DFT results

1. step c-[C(CH₂)CHCHCHCH](ad) → c-[C(CH)CHCHCHCH](ad) + H(ad) on the Si-terminated (011) facet of PtSi (b < a < c): rev-vdW-DF2 (remark: not checked against measurements) reaction energy relative to isolated adsorbed species, without coadsorbate interactions 0.58 eV
2. amorphous SiO2 with 4.1 OH per nm², reaction O-[C4H12NSi]* + Hf(MeCp)2Me(OMe) → O-Hf(MeCp)2(OMe)* + [C4H12NSi]Me (Hf(MeCp)2Me(OMe) = methoxo(methyl)bis(methylcyclopentadienyl)hafnium) at a full inhibitor layer of bis(dimethylamino)dimethylsilane (bound by SiMe2(NMe2)2 + H* → SiC4H12N* + C2H7N; 2.1 per nm²), less one molecule per cell,, 1.45 nm² cell, gas at 10 Pa: transition-state theory on r2SCAN+rVV10 (remark: not checked against measurements; a higher saddle may lie on the way; from a constrained structure, not a true saddle; one patch of a glass that a learned potential made; the reference layer relaxed to a lower form; the slab has a lower form; with estimated vibrations) base-10 logarithm of the per-site net rate in s⁻¹ at 150 °C, assuming no competing reactions -29.0, base-10 logarithm of the per-site net rate in s⁻¹ at 250 °C, assuming no competing reactions -24.2, base-10 logarithm of the per-site net rate in s⁻¹ at 350 °C, assuming no competing reactions -20.9
3. a-InGaZnO (In:Ga:Zn = 1:1:2), O atom (bonded to 2 Ga and 1 Zn; 2.84 Å from the defect) at an O vacancy holding one H (charge +1; as H on metal; the missing O was bonded to 2 Ga and 1 Zn; nearest metals Ga at 1.8 Å, Ga at 2.1 Å, Ga at 3.2 Å, Zn at 3.4 Å and Zn at 3.4 Å): DFT (r2SCAN) (remark: such values missed their lab check; a learned potential made the glass; includes a lasting rearrangement of the glass) ¹⁷O quadrupolar coupling constant C_Q -5.67 MHz, electric field gradient asymmetry parameter 0.81
4. wurtzite AlN (P6₃mc), vacancy-O pair (v_N–O_N), charge 0: DFT (r2SCAN) (remark: such values missed their lab check, which had only other elements) Al 2p binding energy shift relative to defect-free bulk in the initial-state approximation (single atom 1.0 Å from the defect centre) 0.29 eV, Al 2p binding energy shift relative to defect-free bulk in the initial-state approximation (single atom 1.9 Å from the defect centre) 0.19 eV, mean initial-state Al 2p binding energy shift of 2 atoms at 2.4 Å from the defect centre, relative to the pristine crystal 0.56 eV, mean initial-state Al 2p binding energy shift of 2 atoms at 3.2 Å from the defect centre, relative to the pristine crystal 0.07 eV, Al 2p binding energy shift relative to defect-free bulk in the initial-state approximation (single atom 3.3 Å from the defect centre) 0.27 eV
5. gas-phase reaction SiCl(CH3)3 + Si(OH)(OSiH3)3 → Si(CH3)3(OSi(OSiH3)3) + HCl, second reactant: a molecular model of a lone silanol; surface modeled: silica: r2SCAN-D4//ωB97X-D3(BJ) (remark: not checked against measurements) Δ‡H at 298 K (singlet PES, referenced to separated reactants) 97.3 kJ mol⁻¹
6. Ca₅Pd₂ (C2/c), r2SCAN structure, axes b < c < a: hybrid DFT (HSE06) product of bulk resistivity and electron mean free path ρ0λ (constant λ, conductivity averaged over directions) 24.5 ×10⁻¹⁶ Ω m²
7. polar orthorhombic (Pca21) ZrO2 with Y on 6.25% of the cation sites, Ce on 3.12% of the cation sites and compensating vacancies on 1.56% of the O sites, stress-free, one quasi-random Zr29Y2CeO63 cell: hybrid DFT (HSE06) (remark: not checked against measurements) calculated band gap (counting any defect levels) 3.77 eV
8. amorphous InGaZnO₄ (a-InGaZnO₄), Zn atom (bonded to 5 O; 2.23 Å from the defect) at interstitial H (charge +1; as a hydroxyl; nearest metals Zn at 2.2 Å, Ga at 2.4 Å, In at 2.7 Å, Ga at 2.8 Å and In at 2.9 Å): LAK on r2SCAN geometries (remark: such values missed their lab check; a learned potential made the glass) C_Q(⁶⁷Zn) -18.6 MHz
9. bare Ru(0001), reaction AlMe3 → C3H8Al* + H* (by C-H scission; AlMe3 = trimethylaluminium), 1.01 nm² cell, gas at 10 Pa: transition-state theory on rev-vdW-DF2//r2SCAN+rVV10 (remark: this method missed its lab check on sticking probabilities; a lower path may exist; other bonds change too; with estimated vibrations) decadic logarithm of the reverse reaction rate constant, k in s⁻¹, at 250 °C -0.3
10. m-HfO₂, S-for-O substitution (S_O), charge -1, spin 1/2, on the O site with 3 Hf at a mean 2.08 Å, about C1 symmetry, nucleus: Hf with 6 O at 2.14 to 2.26 Å and 1 S at 2.39 Å, with the most spin: PBEsol on HSE06 geometries (remark: hardly checked against measurements for such a metal; the orbital term is left out, and may be large; the isotropic part lacks core polarization) A_iso(¹⁷⁷Hf) -4.66 MHz, axial hyperfine constant b of hafnium-177 with A∥ = a + 2b 5.59 MHz
11. Mg and Ti co-doped wurtzite AlN (12.5% and 12.5% of cation sites, respectively), stress-free, one quasi-random Al36Mg6Ti6N48 cell, single domain: DFT (LDA) (remark: not checked against measurements) e33 2.17 C m⁻², e31 -0.69 C m⁻², e15 -0.28 C m⁻², e31,f -1.75 C m⁻²
12. amorphous organosilicate dielectric (SiCOH) with a CH₂ bridge fraction of 0.25 (model composition Si₃₂C₁₆O₄₈H₃₂), reaction Si-O + HBr → Si-Br + H-O of one molecule with one Si-O bond, at one 1.6 Å bond picked as typical, with the attacked Si bonded to 4 O, and the leaving O to 2 Si at an angle of 158° to the bond: r2SCAN on r2SCAN+rVV10 geometries (remark: the same calculation in r2SCAN+rVV10 missed its lab check on reaction energies; the glass is a bond-switching model; the attacked bond doesn't fully break) energy change on reaction, starting from the free gas and the gas-free glass (negative when favoured) 1.49 eV
13. magnesium and silicon co-doped zinc blende GaN, 25 at.% Mg and 25 at.% Si on the cation sublattice, stress-free, one quasi-random Ga24Mg12Si12N48 cell: DFT-PBEsol (remark: not checked against measurements) a-axis lattice constant 4.459 Å
14. CoSi₂ (Fm3̄m), fluorite-type structure, in shear on (001) along [100], other stresses relaxed: RPBE (remark: past the first instability in r2SCAN) τ_true(γ = 24.5%) 9.90 GPa, τ_true(γ = 27.3%) 10.8 GPa, τ_true(γ = 28%) 10.7 GPa, τ_true(γ = 28.9%) 10.5 GPa, τ_true(γ = 29.8%) 10.1 GPa, τ_true(γ = 31.5%) 9.00 GPa
15. heavily aluminum-doped β-Ga₂O₃ (C2/m) with dopants occupying 4.17% of the gallium sites (1.6×10²¹ atoms/cm³), periodic array of neutral dopants, site beside 6 O, at the undoped r2SCAN lattice, site symmetry m, no spin-orbit coupling: HSE06 on r2SCAN geometries (remark: this method missed its lab check; another form is close in energy, and other methods may prefer it) calculated doping-induced band gap change between the host-like band edges 0.023 eV
16. W_Mo in Mo(110) (site depth 4.4 Å): r2SCAN+rVV10 on rescaled rev-vdW-DF2 geometries (remark: the same calculation in rev-vdW-DF2 missed its lab check on pure metals) substitution energy of W for Mo relative to bulk W and bulk Mo 0.01 eV
17. uncharged aqueous species [CrO₂F(OH)], tetrahedral, singlet: ωB97M-V/SMD//B3LYP-D4 with no outer waters IAO charge on Cr 1.55 e, intrinsic atomic orbital (IAO) partial charge of the F ligand -0.49 e, IAO charge on the hydroxide ligand -0.23 e, average oxo ligand charge (IAO) -0.41 e, IAO charge on the most positive H 0.445 e
18. RuSi (Pm-3m), in tension along [111], other stresses relaxed: RPBE (remark: past the first instability in r2SCAN) tensile stress (true) at 25% extension 18.4 GPa, tensile stress (true) at 27.5% extension 18.5 GPa, tensile stress (true) at 30% extension 18.5 GPa, tensile stress (true) at 32.5% extension 18.5 GPa, tensile stress (true) at 35% extension 18.4 GPa, tensile stress (true) at 37.5% extension 18.4 GPa
19. H₂SO₄ attack on a WO₂(OH)-OWO₂OH cluster representing WO₃ with W–O bond rupture in aqueous medium, 3 further explicit waters, etchant at 1 mol/L, its parts already together, a path on which the metal first binds the new group: ωB97M-V/SMD//B3LYP-D4 (remark: this method missed its lab check; includes the metal's uptake of water; the metal may hold too few waters; forms with a further bridge, which can be much lower, were left out) electronic energy of the reactant complex relative to the isolated reactants -77.9 kJ mol⁻¹, electronic energy of the W–O bond-forming first transition state with respect to the separated reactants -64.3 kJ mol⁻¹, electronic energy of the first intermediate (bond intact, new non-water ligand on the metal) relative to the separated reactants -110.6 kJ mol⁻¹, ΔEel(TS2, W–O formation) vs. separated reactants -75.9 kJ mol⁻¹, electronic energy, with respect to the isolated reactants, of the second intermediate with the bond unbroken and a new group other than H2O bound to the metal centre -92.1 kJ mol⁻¹, electronic energy of TS3 (W-O bond cleavage) relative to the separated reactants -40.7 kJ mol⁻¹
20. hydroxylated monoclinic ZrO₂(1̄11) facet bearing 4.5 bridging OH groups per square nanometer, reaction Ru(tmm)(CO)3 → Ru(tmm)(CO)2* + CO (Ru(tmm)(CO)3 = tricarbonyl(trimethylenemethane)ruthenium) at a full inhibitor layer of bis(dimethylamino)dimethylsilane (bound by SiMe2(NMe2)2 + H* → SiC4H12N* + C2H7N; 2.3 per nm²), 1.33 nm² cell: HSE06-D3(BJ)//r2SCAN+rVV10 (remark: not checked against measurements; from a constrained structure, not a true saddle; the reference layer relaxed to a lower form) saddle-point energy relative to the isolated reactants 5.65 eV, reaction barrier from the adsorbed state 6.07 eV, ΔETS, inhibited minus uninhibited surface, each at its best site 4.94 eV
21. HCl attack on a Ga(OH)₂(H₂O)-PH₂ cluster representing GaP with Ga–P bond rupture in aqueous medium, 3 further explicit waters, etchant at 1 mol/L, its parts already together, a path on which the metal first binds the new group: DLPNO-CCSD(T)/CBS//B3LYP-D4 plus ωB97M-V/SMD solvation (remark: this method missed its lab check; the vibrations don't confirm a saddle; includes the metal's uptake of water; the metal may hold too few waters) activation free energy from the separated reactants to the first transition state (Ga–Cl bond formation) at 25 °C -9.3 kJ mol⁻¹
22. amorphous ternary oxide containing indium and zinc in a mole ratio of 2 to 1, O atom (bonded to 3 In and 1 Zn at 2.03 to 2.30 Å), defect-free, quenched sample 1: HSE06 on r2SCAN geometries (remark: such values missed their lab check; a learned potential made the glass; the sign means little, as η is near 1) ¹⁷O quadrupolar coupling constant C_Q 3.67 MHz
23. gaseous GaC4Cl2H10N in the saturated vapor over solid Ga2(NHtBu)2Cl4, molecular crystal, space group P21/c, 2 formula units per primitive cell: r2SCAN+rVV10//rev-vdW-DF2 (remark: the same calculation in rev-vdW-DF2 missed its lab check on differences between like compounds; melting and decomposition are ignored; a very soft mode may overstate the entropy and pressure) equilibrium mole fraction at the temperature corresponding to a vapor pressure of 1 mmHg 3.6e-08
24. OH-terminated amorphous Al₂O₃ (7.2 OH nm⁻²), inhibitor layer of pentanenitrile (bound by BuCN + H* → C5H10N*), 1.11 nm² cell: r2SCAN+rVV10 (remark: this method missed its lab check on layers' densities and losses; one patch of a glass that a learned potential made; sensitive to the site; the slab has a lower form; this layer may not form) incremental reaction energy per molecule from 0 to 0.9 molecules per nm² -1.14 eV, incremental reaction energy per molecule from 0.9 to 1.8 molecules per nm² -1.40 eV, incremental reaction energy per molecule from 1.8 to 2.7 molecules per nm² -0.94 eV, incremental reaction energy per molecule from 2.7 to 3.6 molecules per nm² -1.48 eV, incremental reaction energy per molecule from 3.6 to 4.5 molecules per nm² -0.84 eV, incremental reaction energy per molecule from 4.5 to 5.4 molecules per nm² -0.17 eV